Calculated properties

Task: estimate the r2SCAN meta-GGA result for an O vacancy with added F near the interface of amorphous SiO2 on amorphous InGaZnO4 (5.6 Å into the amorphous SiO2 from interface 1) (remark: one site in one model; not checked against measurements).
Answer: passivation reaction energy (negative if exothermic) exchanging atoms with F2 molecules (Fermi level at mid-gap of amorphous InGaZnO4) -4.54 eV and passivation reaction energy (negative if exothermic) from HF, releasing 1/2 H2 (Fermi level at mid-gap of amorphous InGaZnO4) -1.72 eV